Compound & Symmetry & Case & Theory & Remark & Result \\
\hline
cubic RuAl (ruthenium aluminide) & Pm3̄m & Sn-on-Ru substitution (Sn_{Ru}) & r2SCAN & not checked against measurements; may not be converged with the cell's size & relative formation energy of Sn (most stable site = 0) under extreme Ru-rich conditions, at which a native defect forms at no energy cost 1.68 eV; relative formation energy of Sn (most stable site = 0) under extreme Al-rich conditions, at which a native defect forms at no energy cost 0.00 eV; defect formation energy relative to the lowest-energy Sn site, with chemical potentials halfway between their extremes 0.73 eV \\
CoSi2 & Fm-3m & interstitial Sn & RPBE & not checked against measurements; may not be converged with the cell's size & relative formation energy of Sn (most stable site = 0) under extreme Co-rich conditions, at which a native defect forms at no energy cost 3.84 eV; relative formation energy of Sn (most stable site = 0) under extreme Si-rich conditions, at which a native defect forms at no energy cost 3.38 eV; defect formation energy relative to the lowest-energy Sn site, with chemical potentials halfway between their extremes 3.61 eV \\